Compound	Symmetry	System	Functional	Remark	Result
In3AlAs4	P-43m, No. 215	Ge(As), alloy with an ordered atomic arrangement	r2SCAN+rVV10 with HSE06 band edges	not converged with the cell's size; spin-orbit coupling matters here, and is left out; this method missed its lab check	transition level above valence band (0/-1) 0.18 eV; transition level below conduction band (0/-1) 0.86 eV
wurtzite ZnO	P6_3mc, No. 186	V(Zn), total magnetic moment 2 μB for q = 0 and 1 μB for q = -1	DFT-r2SCAN	this method missed its lab check	transition level above valence band (0/-1) 0.20 eV; transition level below conduction band (0/-1) 1.06 eV
monoclinic HfO2	P2_1/c, No. 14	Ag(Hf), total magnetic moment 1 μB for q = 0 and 0 μB for q = -1	HISS	one charge is never the lowest (negative U); this method missed its lab check	transition level above valence band (0/-1) 1.65 eV; transition level below conduction band (0/-1) 4.92 eV
α-quartz SiO2	-	P(O), total magnetic moment 0 μB for q = +3 and 1 μB for q = +2	DD-r2SCAN	it has rearranged away from the named sites; one charge is never the lowest (negative U); an unsure charge correction	transition level above valence band (+3/+2) 2.69 eV; transition level below conduction band (+3/+2) 7.89 eV
2H-WSe2	-	Mn(i)	DD-RSH-CAM	a lower state may be missing; less sure for a partly filled d or f shell; this method missed its lab check	transition level above valence band (+2/+1) 0.97 eV; transition level below conduction band (+2/+1) 0.54 eV
wurtzite BeO	P6_3mc, No. 186	Y(Be)	DFT-HSE06	the host's gap may be too narrow; the carriers may be the host's own; this method missed its lab check	transition level above valence band (+1/0) 7.66 eV; transition level below conduction band (+1/0) 1.91 eV
rhombohedral Bi2Te3	-	B(i)	DD-RSH-CAM + a hydrogenic model with r2SCAN's band mass	a lower state may be missing; spin-orbit coupling matters here, and is left out; this method missed its lab check	transition level above valence band (+1/0) 0.70 eV; transition level below conduction band (+1/0) 0.00 eV
zincblende AlAs	F-43m, No. 216	bismuth on the aluminum site	r2SCAN with HSE06 band edges	spin-orbit coupling matters here, and is left out	transition level above valence band (+2/+1) 0.47 eV; transition level below conduction band (+2/+1) 1.62 eV; transition level above valence band (+1/0) 1.07 eV; transition level below conduction band (+1/0) 1.02 eV